Simulation summary

Crystal & Symmetry & Method & Result \\
\hline
Ga$_2$Li$_2$SeTe$_3$ & C2 & DFT (PBEsol) & polycrystalline shear wave velocity 1.723 km/s; Debye temperature from elastic constants 189.8 K \\
GaIn$_2$ScN$_4$ & C2/m & PBEsol on HSE06 bands+SOC & directionally averaged electron mobility at 300 K 941.4 cm² V⁻¹ s⁻¹; μ$_p$ at 300 K (isotropic average) 51.42 cm² V⁻¹ s⁻¹ \\